Simulation summary

Na3OsBr8 (C222) by r2SCAN+rVV10 → avg. Bader vol. (Na) 9.3 Å³, avg. Bader vol. (Os) 15.0 Å³, avg. Bader vol. (Br) 38.7 Å³